Compound; Symmetry; Case; Method; Remark; Density of electronic states g(E) within roughly 0.2 eV on either side of the Fermi level [states/eV per atom]
CaCu4Zn4; #87; -; HSE06; -; 0.305
AgCu3; P4/mmm; (110) surface, 11.4 Å film; HSE06; doubtful; 0.259
Ti2SiAsTe2; #115; atomically thin sheet, layer count 2; r2SCAN-L; -; 0.347
GdCd3(10-10); #194; 11.4 Å thick layer; PBEsol+SOC; doubtful; 1.220